Calculated properties

When RhSeI (space group P3m1, No. 156) is calculated with r2SCAN+rVV10, the calculated E_g is 0.26 eV. When NaLiBa₂F₆ (sodium lithium barium fluoride) (space group P2₁/c, No. 14) is calculated with HSE, the calculated E_g is 9.02 eV.